First-principles data

Crystal, Case, Functional, Remark, Energy required to break the bond at T = 0 K [eV]
gas-phase dissociation Al(CH2SiMe3)Cl2 → AlCl2 + CH2SiMe3, -, r2SCAN-D4//ωB97X-D3(BJ), not checked against measurements, 3.39
the gas-phase dissociation GeCl3(OAc) → GeCl2(OAc) + Cl, -, ωB97M-V//ωB97X-D3(BJ), not checked against measurements, 3.76
reaction AsH2(SiH3)(g) → AsH2(g) + SiH3(g), -, B2GP-PLYP-D3(BJ)//ωB97X-D3(BJ), not checked against measurements, 2.73
gas-phase dissociation MoMe(CO) → MoMe + CO, -, ωB97M-V//ωB97X-D3(BJ), not checked against measurements, 0.92
gas-phase dissociation BMe(OtBu) → B(OtBu) + CH3, -, B2GP-PLYP-D3(BJ)//ωB97X-D3(BJ), not checked against measurements, 2.33
gas-phase dissociation GeH3(NEt2) → GeH2(NEt2) + H, -, r2SCAN-D4//ωB97X-D3(BJ), not checked against measurements, 3.17
the gas-phase dissociation MoCl(NCMe) → MoCl + MeCN, NCMe: acetonitrile, B2GP-PLYP-D3(BJ)//ωB97X-D3(BJ), not checked against measurements; a ground state's spin is unsure, 1.46
reaction MoF3Cl3(g) → MoF3Cl2(g) + Cl(g), -, r2SCAN-D4//ωB97X-D3(BJ), not checked against measurements, 2.08
reaction SeHF(g) → SeF(g) + H(g), -, r2SCAN-D4//ωB97X-D3(BJ), not checked against measurements, 3.03
gas-phase dissociation W(tBu)F5 → W(tBu)F4 + F, -, ωB97M-V//ωB97X-D3(BJ), not checked against measurements, 4.15
gas-phase dissociation IrMeCl2 → IrCl2 + CH3, -, r2SCAN-D4//ωB97X-D3(BJ), not checked against measurements, 2.36
the gas-phase dissociation MgMe2 → MgMe + CH3, -, CCSD(T)//ωB97X-D3(BJ), not checked against measurements, 2.75